formula, system, functional, remark, ferroelectric modulation of the two-interface mean electron barrier (P↑ minus P↓) [eV]
(001)-oriented polar orthorhombic Hf0.5Zr0.5O2 (space group Pca2_1) between short-circuited titanium-terminated TiN(111) electrodes, "8 cation planes thick, ordered alloy, rock-salt TiN strained to fit the film, abrupt single-domain model, polarization counted from cubic fluorite, with 1 O removed for each outermost cation at its top interface", RPBE on r²SCAN+rVV10 geometries, "not checked against measurements; a band edge is near the Fermi level in r2SCAN+rVV10, so carriers may spill into the film", -0.27